RPBE ΔSCF on r2SCAN+rVV10 geometries run on Ir(111) surface with a 1/4 ML (2×2) oxygen overlayer in fcc hollow sites, C atom (bonded to 3 H and C) of intact adsorbed HNEtMe, coverage = 0.98/nm2 (remark: its lab check passed, but had no case like this; the hole is probably overscreened in this small cell) finished: core-level C 1s binding energy (from the Fermi level, calibrated to one measured line) = 285.19 eV
HSE06 run on monoclinic hafnium dioxide in P21/c, complex formed by tantalum incorporated on the hafnium sublattice and barium incorporated on the hafnium sublattice, most favourable atomic arrangement for each defect charge (remark: not checked against measurements) finished: change in formation energy at a hydrostatic volume change of -1.5% (charge -1, Fermi level at the valence band top) = 316 meV, change in formation energy at a hydrostatic volume change of +1.5% (charge -1, Fermi level at the valence band top) = -338 meV, change in formation energy at -2% biaxial strain in the (001) plane (charge -1, Fermi level at the valence band top) = 603 meV, change in formation energy at +2% biaxial strain in the (001) plane (charge -1, Fermi level at the valence band top) = -667 meV, change in formation energy at -1% strain under uniaxial stress along [100] (charge -1, Fermi level at the valence band top) = 140 meV, change in formation energy at +1% strain under uniaxial stress along [100] (charge -1, Fermi level at the valence band top) = -153 meV
LAK on r2SCAN geometries run on non-crystalline In–Ga–Zn oxide with [In]:[Ga]:[Zn] = 2:1:3, Zn atom (bonded to 4 O; 3.92 Å from the defect) at interstitial H (charge +1; as a hydroxyl; nearest metals In at 2.5 Å, In at 2.6 Å, Ga at 2.6 Å, Zn at 2.7 Å and In at 2.7 Å) (remark: such values missed their lab check; a learned potential made the glass) finished: quadrupole coupling C_Q of ⁶⁷Zn = 16.6 MHz
r2SCAN+rVV10 run on perovskite CaTiO3 with 1 Sr for Ca and 1 Hf for Ti in 8 formula units, one quasi-random cell, stress-free, space group P1 (remark: not checked against measurements) finished: share of O in the valence band edge = 0.95, share of Ti in the conduction band edge = 0.95
r²SCAN run on Sb_Mo in a-Mo2C, site-averaged (remark: not checked against measurements; a learned potential made the glass; some hops differ from the host atom's; only 2 sites gave a value; sites were chosen for an easy hop of the host's atom) finished: activation energy of the vacancy hop relative to Mo's own (barrier difference less binding) = -0.82 eV
TASK run on ordinary Si-Si bond close to the interface of SiO2 with Si0.5Ge0.5(001) coherently strained to Si, 1.5 Å into the Si0.5Ge0.5 from interface 1, at a site bonded to 1 Ge + 1 O + 2 Si (remark: one site in one model; the same calculation in HSE06 missed its lab check) finished: transition level above valence band of Si0.5Ge0.5 (0/-1) = 0.63 eV
ωB97X-D3(BJ) (ωB97X-V for some structures) run on the gas-phase silylation NiCl2 + SiH2Cl2 → Ni(SiHCl2)Cl + HCl finished: activation entropy at 298 K and 1 bar (from separated reactants, singlet path) = -149.6 J/(mol K), zero-point contribution to the activation enthalpy (from separated reactants, singlet path) = -4.2 kJ/mol
rev-vdW-DF2 run on bare Pt(111) surface, ordered monolayer of the amine C12H27N (R-NH2 → RNH2*, R = dodecyl), 5 molecules/nm², 1 per cell (remark: this kind of calculation missed its lab check; such changes were mostly too negative) finished: change in work function on coating = -3.69 eV
r2SCAN ΔSCF run on β-Ga2O3 in C2/m, Hf on Ga's site next to interstitial H, charge 0, on the Ga site with 6 O at 1.94 to 2.07 Å, atom: Hf with 1 H at 2.04 Å and 6 O at 2.04 to 2.26 Å, part of the defect (remark: such values missed their lab check, which had only other elements; the frozen core may make Hf's shifts 10 to 20% too large) finished: core-level Hf 4f binding-energy shift (relative to Hf on Ga's site at charge +1) = -0.70 eV, initial-state part of the Hf 4f shift (relative to Hf on Ga's site at charge +1) = -0.51 eV, final-state (screening) part of the Hf 4f shift (relative to Hf on Ga's site at charge +1) = -0.19 eV
rev-vdW-DF2 run on reaction Ni(cyclo[C(CHCH3)CHCHCHCH])(EtCp)* → Ni(EtCp)* + cyclo[C(CHCH3)CHCHCHCH]* on Ni/Si-terminated NiSi(010) (axes b < a < c) (remark: this method puts whole depositions too far uphill; an adsorbate's ring lies on the surface, and has nearly left its metal) finished: reaction energy (each species adsorbed separately) = -1.64 eV
transition-state theory with Eckart tunneling on ωB97M-V//ωB97X-D3(BJ) run on homogeneous gas-phase protolytic reaction between W(CH3)6 and CH3OH producing W(CH3O)(CH3)5 and CH4 (remark: this method missed its lab check on rates) finished: log10 of the reaction probability per collision (100 °C, high-pressure limit) = -11.9, log10 of the reaction probability per collision (200 °C, high-pressure limit) = -10.8, log10 of the reaction probability per collision (300 °C, high-pressure limit) = -10.0, log10 of the reaction probability per collision (400 °C, high-pressure limit) = -9.4
optB88-vdW//rev-vdW-DF2 run on atomic O adsorbed on Ru(10-15) precovered with 0.6 cymene per nm², 1.69 nm² cell, cymene: p-cymene (remark: the same calculation in rev-vdW-DF2 missed its lab check on clean surfaces; the search may have missed a lower arrangement of the layer; the clean surface's cell may differ in width) finished: change in adsorption energy from the clean surface (positive if weaker) = -0.05 eV
r2SCAN+rVV10 run on clean Mo(110) surface, band of the antisymmetric stretch of H bonded to Mo and Si (mixed with the symmetric stretch of H bonded to Mo and Si; 4 modes per cell) at the reacting site after the step Si2H6 → SiH3* + SiH3*, A_cell = 1.1 nm² (remark: such values missed their lab check in r2SCAN+rVV10; the product may have lower forms) finished: harmonic wavenumber (intensity-weighted mean) = 1003 cm-1, harmonic wavenumber with D in place of H = 720 cm-1
RPBE run on intact Si-O bond near the HfSiO4/Si interface on the (001) face, 0.1 Å into the Si from interface 1, the upper (001) face of Si against HfSiO4, total charge 0, reaction: Si-O + HF → Si-F + H-O (remark: one path at one site in one model; no saddle lies above both ends; not checked against measurements) finished: forward barrier = 1.67 eV
rev-vdW-DF2 run on decomposition of SiH2Br2* to SiHBr2* and H* on the Sc/Si-terminated (010) surface of ScSi indexed with c < a < b (remark: it probably has a faster way to split; further bonds break past the saddle) finished: Si-H distance in the transition state (breaking bond) = 2.31 Å, magnitude of the transition state's imaginary frequency (rigid slab) = 644 cm-1, net Bader charge on the adsorbate in the transition state = -1.86 e, zero-point correction to the forward barrier = -0.09 eV
r2SCAN+rVV10 on rescaled r2SCAN geometries run on MoN (molybdenum mononitride) in Pnma, diffusion of interstitial boron, at the energy minimum B displaces one N atom and sits on its lattice site (remark: not checked against measurements) finished: migration barrier for diffusion within the (100) plane (without zero-point energy) = 1.20 eV, migration barrier for diffusion within the (100) plane (with zero-point energy from r2SCAN) = 1.17 eV
ωB97M-V/SMD//B3LYP-D4 run on Nb–N bond cleavage in NbO(OH)2-NHNbO(OH)2 (a cluster model of an oxidized niobium nitride surface) by HF2⁻ in aqueous solution, microsolvated by 3 extra waters, 1 mol/L etchant, metal binds the entering ligand first (remark: this method missed its lab check; includes the metal's uptake of water; the metal may hold too few waters; forms with a further bridge, which can be much lower, were left out) finished: electronic energy of the reactant complex relative to the separated reactants = -171.1 kJ/mol, electronic energy of the first transition state relative to the separated reactants (Nb-F forms) = -155.7 kJ/mol, electronic energy of the second intermediate relative to the separated reactants (with the bond whole and a new group other than water on the metal) = -231.2 kJ/mol, electronic energy of the product complex relative to the separated reactants = -270.2 kJ/mol
HSE06 on r2SCAN geometries run on a-Ga-Zn-O (cation ratio Ga:Zn = 1:1), O atom (bonded to 3 Ga and 1 Zn; 2.52 Å from the defect) at an O vacancy (charge +2; the missing O was bonded to 2 Ga and 1 Zn; nearest metals Zn at 1.8 Å, Ga at 2.0 Å, Ga at 2.4 Å, Ga at 3.0 Å and Zn at 3.2 Å) (remark: such values missed their lab check; a learned potential made the glass) finished: quadrupole coupling C_Q of ¹⁷O = 4.38 MHz
r²SCAN run on GaP (gallium(III) phosphide), migration of the Zn_Ga–V_Ga pair, path: the lowest for long-range travel, charge -4 (remark: the pair may not be bound; a rival form or path lies close; not checked against measurements) finished: migration volume (positive if pressure raises the barrier) = 0.5 Å³, slope of the migration barrier with tensile biaxial strain in the (001) plane (minimum over orientations) = -51 meV/%, slope of the migration barrier with tensile biaxial strain in the (001) plane (maximum over orientations) = 93 meV/%, slope of the migration barrier with tensile strain under uniaxial stress along [110] (minimum over orientations) = -28 meV/%, slope of the migration barrier with tensile strain under uniaxial stress along [110] (maximum over orientations) = 61 meV/%
rev-vdW-DF2 run on the reaction Co(CH2CHCH2)(CO)2* → Co(CO)2* + CH2CHCH2* on Co/Si-terminated CoSi2(110) (remark: this method puts whole depositions too far uphill) finished: reaction energy (each species adsorbed separately) = -0.23 eV
PBEsol on HSE06 geometries run on GaN (gallium(III) nitride), complex formed by calcium incorporated on the gallium sublattice and arsenic incorporated on the nitrogen sublattice, charge +2, spin 1/2, about C1 symmetry, nucleus: N with 4 Ga at 1.94 to 1.97 Å, 3.28 Å from the atom with the most spin finished: isotropic ¹⁴N hyperfine coupling a = 7.38 MHz, axial ¹⁴N hyperfine coupling b (A∥ = a + 2b) = 3.16 MHz, quadrupole coupling eQVzz/h of ¹⁴N = 0.44 MHz, net spin on the atom (in its Voronoi cell) = 0.064 electrons
HSE06 on r2SCAN geometries run on non-crystalline In–Ga–Zn oxide with [In]:[Ga]:[Zn] = 10:1:1, O atom (bonded to 4 In; 3.64 Å from the defect) at interstitial H (charge -1; as a hydroxyl; nearest metals In at 2.4 Å, In at 2.7 Å, In at 2.8 Å, Ga at 2.9 Å and In at 3.4 Å) (remark: such values missed their lab check; a learned potential made the glass; the structure isn't a minimum in HSE06; it may ionize in a larger cell; metals trap two of the electrons, and in HSE06 such forms are almost never as stable as charge +1; includes a lasting rearrangement of the glass) finished: quadrupole coupling C_Q of ¹⁷O = -3.73 MHz
CCSD(T)//ωB97X-D3(BJ) run on gas-phase dissociative electron attachment e⁻ + SbCl2(NHtBu) → SbCl(NHtBu)⁻ + Cl (remark: not checked against measurements) finished: thermochemical threshold energy at 0 K = 1.91 eV
ωB97M-V//r2SCAN+rVV10 run on bulk solid FeF3 in R-3c, etch reaction FeF3(s) + 3 Hhfac(g) → Fe(hfac)3(g) + 3 HF(g) (remark: only r2SCAN+rVV10 has a lab check's verdict; another spin state is close in energy) finished: overall reaction energy per atom removed = 1.28 eV
r2SCAN with semicore states run on a-In-Zn-O (cation ratio In:Zn = 2:1), In atom (bonded to 6 O at 2.12 to 2.52 Å), defect-free quenched configuration #8 (remark: such values missed their lab check, which had only other elements; a learned potential made the glass; the sign means little, as η is near 1) finished: quadrupole coupling C_Q of ¹¹⁵In = 122 MHz
r2SCAN+rVV10//rev-vdW-DF2 run on reaction step from NiCl2* and BH2* to NiCl* and BH2Cl* on the Ni(111) facet (remark: the same calculation in rev-vdW-DF2 missed its lab check; only an estimate, as no saddle converged) finished: activation barrier from the separately adsorbed reactants = 0.44 eV
rev-vdW-DF2 run on H diffusion into the Al-terminated Al3Ta(110) surface, 1.4 H atoms/nm², from the lowest-energy site within 2.15 Å below the surface to the lowest-energy site at a depth of 2.15–5 Å (remark: not checked against measurements; a lower minimum on the outer side makes the barrier from there higher; not the effective barrier, as the route passes a lower minimum that would trap the atom) finished: energy of the saddle point relative to the starting site (without zero-point energy) = 0.35 eV
r2SCAN on HSE06 geometries run on sapphire (aluminium oxide), complex formed by zinc incorporated on the aluminum sublattice and nitrogen incorporated on the oxygen sublattice, charge -1, spin 1/2, about C1 symmetry, nucleus: Al with 1 N at 1.86 Å and 5 O at 1.86 to 2.01 Å, 1.86 Å from the atom with the most spin (remark: the isotropic part lacks core polarization) finished: isotropic ²⁷Al hyperfine coupling a = -33.0 MHz, axial ²⁷Al hyperfine coupling b (A∥ = a + 2b) = 0.73 MHz
PBEsol on rescaled r2SCAN geometries run on Ag (elemental silver) in Fm-3m, isolated [110] wire in vacuum, 2.29 nm in diameter,, 69-atom repeat unit finished: density of states at the Fermi level = 0.302 states/(eV atom)
r²SCAN run on TaSi2 (tantalum disilicide) in P6222, one added atom of indium, kick-out configuration on an Si site finished: magnetic moment of In = 0 μB, relaxation volume = 27.1 Å³, shortest In-Si distance = 2.64 Å, shortest In-Ta distance = 2.72 Å
r²SCAN run on amorphous Y2O3 with one added Ru atom, in the +4 charge state, mean over the most stable site of each cell (remark: a learned potential made the glass) finished: Bader charge of Ru = 1.65 e, net spin moment = 2 μB
r²SCAN run on a-Ga-Zn-O (cation ratio Ga:Zn = 5:1), Ga atom (bonded to 5 O; to 4 O without the defect; 2.59 Å from the defect) at interstitial H (charge -1; as a hydroxyl; nearest metals Ga at 2.4 Å, Ga at 2.6 Å, Zn at 2.6 Å, Ga at 2.7 Å and Zn at 2.9 Å) (remark: such values missed their lab check; a learned potential made the glass; metals trap two of the electrons; includes a lasting rearrangement of the glass) finished: quadrupole coupling C_Q of ⁷¹Ga = 26.3 MHz, field-gradient asymmetry η = 0.33